Task: estimate the r²SCAN result for AuCuTa₂ [P4mm].
Answer: principal component of the electric field gradient at the gold site -6.98 ×10²¹ V/m² and gold electric field gradient (EFG) asymmetry parameter 0.00

Task: estimate the r²SCAN result for Li2TaNbIr2Al2 [P-4m2].
Answer: Ir NQR frequency ν_NQR (highest line) 8.83 MHz

Q: What does r²SCAN give for PtRh₂Sc₅ [I4/mcm]?
A: The principal component of the electric field gradient at the platinum site is -3.57 ×10²¹ V/m² and the platinum electric field gradient (EFG) asymmetry parameter is 0.00.

Q: What does r2SCAN+rVV10 give for BiSnIn [F4̄3m]?
A: The electronic density of states N(EF) with SO coupling is 0.37 per eV per atom.

Q: What does r2SCAN + SOC give for Mn2Co4Zn2C [I4/mmm]?
A: The m_orb(Mn) for M ∥ c is 0.016 μB, the m_orb(Zn) for M ∥ c is -0.003 μB and the orbital magnetic moment of manganese with spins along the a axis is 0.016 μB.

Task: estimate the r2SCAN+rVV10 with HSE06 band edges result for the Si(100) (Fd3̄m)/BiInO₃(110) (Pna2₁) heterojunction (remark: this method missed its lab check).
Answer: conduction band offset ΔEc (positive if lower in the substrate) -1.08 eV

Task: estimate the r2SCAN+rVV10 result for NbP(001) (I4₁md) deposited on Sr₂ZnN₂(001) (I4/mmm) (remark: this method failed a lab check: work of separation).
Answer: work of interfacial separation 0.85 J/m2

Q: What does r2SCAN+rVV10 give for V₂AlC(0001) (P6₃/mmc) deposited on AgLaOS(001) (P4/nmm) (remark: this method failed a lab check: work of separation)?
A: The work of interfacial separation is 1.93 J/m2.

Task: estimate the r²SCAN result for Pt₂Hf₂Mg [P4/mbm].
Answer: principal component of the electric field gradient at the hafnium site 18.5 ×10²¹ V/m² and hafnium electric field gradient (EFG) asymmetry parameter 0.60

Task: estimate the r2SCAN with HSE06 band edges result for Nb on Sn's site in BaSnF6 [R-3].
Answer: donor level (+1/0) above Ev 5.99 eV, donor level (+1/0) below Ec 1.86 eV and acceptor level (0/−1) below Ec 1.02 eV

Task: estimate the HSE06 + SOC result for Ta₂La₃N₅Se₂ [I4/mmm].
Answer: undoped a-axis Seebeck coefficient at room temperature -510 μV K⁻¹ and thermopower S (undoped, c direction, 300 K) 1468 μV K⁻¹

Task: estimate the r2SCAN+rVV10 result for a-Se₀.₄₈Te₀.₃As₀.₁₁S₀.₁₁.
Answer: ΔE_form 0.062 eV atom⁻¹

Task: estimate the r2SCAN+U result for Eu₂Ba₃Si₂N₆ [C2/c].
Answer: Curie point 21 K, mean-field ordering temperature 47 K, Curie-Weiss temperature θCW 47 K, spin-wave bandwidth 6.8 meV, Dsw 5.4 meV Å² and Aex 0.13 pJ/m

Task: estimate the r2SCAN + SOC result for AlCo₂B₂ [Cmmm].
Answer: magnetic anisotropy ΔE 0.016 meV per magnetic atom

Q: What does r²SCAN give for NiRh2PtAl4 [R-3m]?
A: The principal component of the electric field gradient at the platinum site is 1.24 ×10²¹ V/m² and the platinum electric field gradient (EFG) asymmetry parameter is 0.00.

Task: estimate the r2SCAN+U result for InW2O2F6 [Cm].
Answer: unscreened plasma frequency 2.60 eV, vF,rms 7.80 ×10⁵ m/s, λ × ρ0 57.1 ×10⁻¹⁶ Ω m², smallest intraband plasma frequency 0.02 eV, ωp,max 4.50 eV and product of resistivity and electron mean free path along the most favourable axis 19.0 ×10⁻¹⁶ Ω m²